W at the Cu(111)/Ru(0001) coincidence interface, A = 0.72 nm² per solute, coincidence lattice of 13:12 surface meshes, azimuthal rotation 16.1°, Ru strained by -2.7% and -2.7%
functional: RPBE
remark: not checked against measurements; an idealized interface, with no sites tried inside the Ru
lowest segregation energy, referenced to a substitutional site in bulk Cu (negative values favour segregation): -1.41 eV

gas-phase dissociative ionization e⁻ + Ni(OH)(iPr-amd) → Ni(OH) + iPr-amd⁺ (rearranged) + 2 e⁻, iPr-amd: N,N'-diisopropylacetamidinato
functional: PBE0-D3(BJ)//ωB97X-D3(BJ)
remark: not checked against measurements
thermochemical threshold at 0 K: 9.34 eV

Ni$_{3}$Si in No. 221, Pt dissolved, Δμ$_{i}$ ≤ 0 and vacancy E$_{f}$ ≥ 0 as the only bounds on the rich limits, no limits from other compounds
functional: RPBE on r2SCAN geometries
remark: not checked against measurements
Ni-rich equilibrium activation enthalpy of interstitial diffusion, with its most stable site as the zero of energy: 4.21 eV
Si-rich equilibrium activation enthalpy of interstitial diffusion, with its most stable site as the zero of energy: 4.78 eV

interstitial H near the interface of Si3N4 on the polar faces of Al0.25Ga0.75N, 0.1 Å into the amorphous Si3N4 from interface 2, the N face, (000-1), of Al0.25Ga0.75N against Si3N4, bonded to 1 N at charge +1, bonded to 1 Si at charge -1
functional: DFT-r2SCAN
remark: one site in one model; the same calculation in HSE06 missed its lab check
+1/-1 trap level above the Al$_{0.25}$Ga$_{0.75}$N valence band edge: 2.59 eV

loss of H⁺ and 2 H$_{2}$O from [Bi(C$_{2}$H$_{6}$O$_{7}$P$_{2}$)(H$_{2}$O)$_{6}$]⁺ in water to give [Bi(C$_{2}$H$_{5}$O$_{7}$P$_{2}$)(H$_{2}$O)$_{4}$], ligand, in any protonation state: 1-hydroxyethane-1,1-diphosphonate
functional: PBE0-D3(BJ)/SMD//B3LYP-D4 with no outer waters and a literature proton hydration energy
remark: the same calculation in ωB97M-V/SMD missed its lab check; the method's mean absolute error on like measurements is 4.1 log units
pKa value at 25 °C: 0.4

atomic F on the Ru/Si-terminated CsCl-type RuSi(110) surface, 1.4 F/nm², most stable site
functional: rev-vdW-DF2
max. host atom displacement: 0.58 angstrom
E$_{strain}$(host): 0.35 eV

gaseous Pd(OH)(Me-amd)⁺, cation of: (N,N'-dimethylacetamidinato)(hydroxo)palladium
functional: ωB97M-V//ωB97X-D3(BJ)
ground-state multiplicity: 2

amorphous Ga-Zn mixed oxide with a molar Ga-to-Zn ratio of 1:5, O atom (neighbours Ga at 1.89 Å (which has 4 O), Zn at 2.00 Å (4 O), Zn at 2.03 Å (4 O), Zn at 2.11 Å (5 O)), undefected host, quenched structure no. 3
functional: LAK ΔSCF on r2SCAN geometries
remark: not checked against measurements; a learned potential made the glass
O 1s XPS binding energy shift vs. the mean over O atoms in the defect-free film: 0.60 eV